Calculated properties

Compound & Symmetry & System & Method & Static relative permittivity \\
\hline
RbCu3SSe & P3m1 & on the lattice of CsCu3SSe & PBEsol & 8.4 \\
CdBa$_{2}$TeO$_{6}$ & R$\bar{3}$ & biaxially strained by +2.4% in the (0001) plane & r2SCAN & 18.1 \\